At the SOGGA level, a (101)-oriented tetragonal YV₂Al₄ surface [I4/mmm] (8.2 Å film) shows a calculated band gap of 0.0 eV.